DFT results

Q: What does r2SCAN+rVV10 give for a slab model of the monoclinic Hf₀.₅Zr₀.₅O₂ (001) surface (P21/c, free-standing, 6 cation layers) (Hf and Zr in alternate planes, 2×1 cell, bare, doped with 1 La for Hf and 1 F for O per 53 Å² cell, dopants in the outermost cation layer at the face with the lower vacuum level before doping) (remark: not checked against measurements)?
A: The solution energy (taking up hexagonal La2O3 and HF and giving off monoclinic HfO2 and H2O) is -2.873 eV per La and the change on doping in the vacuum-level step (face with the higher vacuum level before doping minus face with the lower vacuum level before doping) is 0.93 eV.